We ran TASK on a nanosheet of WReSeS3 (uniaxial strain of +2% parallel to the shortest primitive vector, no Poisson relaxation) and found that its density of states within about 0.2 eV of the Fermi level is 0.514 states/eV per atom.
We ran r2SCAN meta-GGA on Ba2Zr2N5 (space group P4/mmm) and found that its density of states within about 0.2 eV of the Fermi level is 0.620 states/eV per atom.
When AsSb (space group C2/m) is calculated with DFT (PBEsol), the density of states within about 0.2 eV of the Fermi level is 0.081 states/eV per atom, the shear modulus (Hill average) is 32.06 GPa, the Young's modulus (Hill average) is 78.89 GPa, the Poisson's ratio (Hill average) is 0.230, the longitudinal speed of sound in a polycrystal is 3.761 km/s and the transverse speed of sound in a polycrystal is 2.227 km/s.
When anti-CdI2-type dititanium oxide (+2.25% [0001]/[1-100] shear strain) is calculated with r2SCAN meta-GGA, the density of states within about 0.2 eV of the Fermi level is 0.325 states/eV per atom, the mean Fermi velocity is 4.221 10⁵ m/s, the energy relative to the unstrained cell is 2.222 meV/atom and the shear stress is 2.608 GPa.